Computed values

When a boron substitutional on silicon in rhombohedral ordered Sn0.25Si0.25Ge0.5 (R3m) (1 in 7) is calculated with optB86b-vdW (remark: doubtful: it includes the strain energy of another functional's geometry), the energy of substitution is 0.95 eV. When a neutral germanium-on-cobalt antisite defect (6-fold site) in cubic Ti4Co7Ge6 (Im-3m) (34-atom cell) is calculated with DFT-PBEsol (remark: doubtful), the density of states within about 0.4 eV of the Fermi energy is 0.828 states/eV per atom. We ran PET-OMAD-S (machine-learned potential) on a bromine substitutional on sulfur (site 1 of 4) in hexagonal Nb2WMoS8 (P-6m2) (1 in 24) (remark: doubtful: it includes the strain energy of another functional's geometry) and found that its energy of substitution is -0.26 eV. We ran DFT-PBEsol on Si substituting for Ge in BeGeAs2 (R3m) (1 in 7) and found that its density of states within about 0.4 eV of the Fermi energy is 0.080 states/eV per atom. Experimentally, CuGaSSe (I-42d) has an optical gap of 1.92 eV (absorption). We ran DFT (LDA) on monoclinic CuGaSSe (Cc) and found that its calculated Eg^dir is 0.172 eV. We ran DFT (r2SCAN) on PtAlGa (F-43m) and found that its maximum zone-centre vibrational frequency of the computational cell is 276.0 1/cm and its ΔH_mix relative to PtGa2 (Fm-3m) and PtAl2 (Fm-3m) is -8.165 meV atom⁻¹. We ran DFT-PBE on a tungsten substitutional on tantalum in rhombohedral Li2TaNbO6 (R3) (1 in 4) and found that its a is 5.190 Å, its lattice constant c is 13.91 Å, its ⟨d⟩ from the doped site to its 6 NNs is 1.958 Å and its change in average atomic volume is -0.328 %. We ran DFT-PBEsol on a slab model of the (001) surface of SrO (about 13 Å thick, with Mn for the outermost Sr) and found that its max. atomic spin moment ms is 4.460 Bohr magnetons. We ran DFT-PBEsol on the (010) facet of orthorhombic ordered Hf0.5Ti0.5O2 (P21212) (10.1 Å film) and found that its ionization energy is 6.79 eV. We ran PBE+D3(BJ) on monoclinic BiInTe3 (C2/m) and found that its avg. distance from In to its 6 NNs is 3.064 Å. When the (11-20) facet of rhombohedral ordered Sn0.25Ge0.75 (R3m) (8.5 Å film, hydrogen-capped) is calculated with RPBE, the EA is 3.72 eV. When the (11-20) facet of rhombohedral ordered InAs0.4Sb0.6 (R3m) (9.0 Å film) is calculated with PET-OMat-S (machine-learned potential), the specific surface energy is 0.35 J m⁻². We ran DFT-PBE on the (11-20) facet of NiAs-type CrTe (6.2 Å film) and found that its specific surface energy is 0.52 J m⁻². When a neutral sulfur monovacancy (site 4 of 4) in trigonal ordered Hf0.5Zr0.5S2 (P-3m1) (36-atom cell, from the pure elements) is calculated with DFT (LDA) (remark: doubtful: it includes the strain energy of another functional's geometry), the formation energy is 3.76 eV. When a 2D form of monoclinic SnGeSeTe (Pm) (2 layers) is calculated with DFT-PBE (remark: doubtful), the EA is 4.64 eV. We ran DFT-PBE on monoclinic YHfZrTi (Cm) and found that its density of states within about 0.4 eV of the Fermi energy is 1.235 states/eV per atom and its ΔH_mix relative to YHfZr2 (Pmm2) and YHfTi2 (Pmm2) is -1.050 meV atom⁻¹. When the (110) facet of orthorhombic CuInAl (Fmmm) (6.6 Å film) is calculated with DFT-PBEsol, the density of states within about 0.2 eV of the Fermi energy is 0.371 states/eV per atom. When cubic Na3AuO (Pm-3m) is calculated with DFT-PBEsol, the calculated VBM–CBM gap is 0.99 eV. When TiWGe2Si2 (C2) is calculated with MACE-MPA-0 (machine-learned potential) (remark: without LO-TO splitting), the ω_max(Γ) is 356 1/cm. We ran LAK on a neutral iridium-on-manganese antisite defect in cubic FeIrMn2 (Fm-3m) (32-atom cell) and found that its density of states within about 0.4 eV of the Fermi energy is 0.960 states/eV per atom, its degree of spin polarisation around EF is -9.93 %, its M_tot per cell is 79.1 Bohr magnetons and its max. atomic spin moment ms is 3.588 Bohr magnetons. We ran DFT-PBE on Sc3Cu2AuSi3 (Amm2) and found that its density of states within about 0.4 eV of the Fermi energy is 0.259 states/eV per atom and its ΔH_mix relative to ScCuSi (P31m) and ScAuSi (P31m) is -4.830 meV atom⁻¹. When a neutral gallium monovacancy (site 2 of 3) in rhombohedral ordered In0.5Ga1.5O3 (R3) (40-atom cell) is calculated with DFT-PBEsol, the mean outward displacement of first-shell atoms from the defect site is 0.170 Å and the largest atomic shift in the host crystal is 0.206 Å. When cubic Ni3In (Pm-3m) is calculated with DFT-PBE, the density of states within about 0.2 eV of the Fermi energy is 1.009 states/eV per atom, the average Fermi velocity is 2.311 10⁵ m/s, the degree of spin polarisation around EF is -53.00 % and the max. atomic spin moment ms is 0.249 Bohr magnetons. In the lab, NbSi2 (P6222) shows a work function of 4.2 eV. We ran DFT-PBEsol on the (0001) facet of C40 NbSi2 (6.6 Å film) and found that its workfunction is 4.15 eV.